Simulation summary

compound & space group & case & theory & remark & energy of substitution [eV] \\
\hline
Ti5Ta3C4 & Cm & N substituting for C (next to 2 Ta and 4 Ti), 1 in 8 & DFT-PBEsol & - & -1.7 \\
Ga4 P1 Sb3 & R3m & Sn replacing Ga (Sn_Ga) (site 1 of 4), 1-in-16 replacement & SG4 & doubtful: it includes the strain energy of another functional's geometry & 0.8 \\
Pd1 Si1 Zr1 & Pnma & Sn replacing Pd (Sn_Pd), 1-in-8 replacement & DFT (r2SCAN) & - & 2.7 \\
Pt2B & P63/mmc & Cl substituting for B, 1 in 8 & hybrid DFT (HSE06) & - & 3.7 \\
Al1 Au1 Ta2 & P4/mmm & Ge replacing Al (Ge_Al), 1-in-8 replacement & MACE-MPA-0 (machine-learned potential) & - & 0.4 \\
tetragonal perovskite monostrontium ruthenate & I4/mcm & Hf replacing Sr (Hf_Sr), 1-in-8 replacement & PET-OMat-S (machine-learned potential) & - & -0.9 \\
La5Zn2Sn & I4/mcm & Cu substituting for Zn, 1 in 8 & DFT-PBEsol & - & 0.3 \\
Rh3 W1 & P6_3/mmc & Ir replacing Rh (Ir_Rh), 1-in-18 replacement & hybrid DFT (HSE06) & - & -0.1 \\
β-W-type Nb3In & - & Ta replacing In (Ta_In), 1-in-8 replacement & PET-MAD-S 1.6 (machine-learned potential) & - & 0.1 \\
iron trigallide (FeGa3) & P4_2/mnm & S replacing Ga (S_Ga) (3-fold site), 1-in-24 replacement & DFT-PBEsol & - & 0.4 \\
C8 Ta5 Ti3 & C222 & W replacing Ti (W_Ti) (site 2 of 2), 1-in-6 replacement & r2SCAN+D3(BJ)-ATM+SOC & doubtful: it includes the strain energy of another functional's geometry & 2.7 \\
Hf2 Nb1 S10 Zr2 & P3m1 & I replacing S (I_S) (site 4 of 10), 1-in-30 replacement & r2SCAN+D3(BJ) & - & 0.8 \\